DFT results

ferroelectric orthorhombic HfO<sub>2</sub>, oxygen–hafnium divacancy, charge -3, spin 1/2, on the O site with 3 Hf at a mean 2.10 Å, about C1 symmetry, nucleus: Hf with 7 O at 2.04 to 2.27 Å, 3.52 Å from the atom with the most spin
functional: r²SCAN on HSE06 geometries
remark: hardly checked against measurements for such a metal; the electron may be partly the host's own; the orbital term is left out, and may be large; the isotropic part lacks core polarization
A<sub>iso</sub>(¹⁷⁷Hf): 27.2 MHz
¹⁷⁷Hf anisotropic hyperfine parameter b (A∥ = a + 2b): 0.67 MHz